aqueous [VO(C6H4O2)(OH)2]⁻, square pyramidal, singlet, ligand bound by 2 phenolic O; ligand, in any protonation state: catecholate by B3LYP-D4/C-PCM with 12 explicit outer waters => average bond distance between V and the ligand's phenolic O 1.953 Å, mean V–O(oxido) bond length 1.589 Å, mean bond length ⟨V–OH⟩ 1.834 Å, number of hydrogen bonds donated to outer-sphere water molecules 1, n_HB accepted from outer-shell waters 5